Heusler MnRh2Al: calculated and measured properties

Lattice constant a: expt.: 6.022 Å (L2_1 Heusler) | calculated: DFT (PBEsol) 5.958 Å; DFT (r2SCAN) 6.009 Å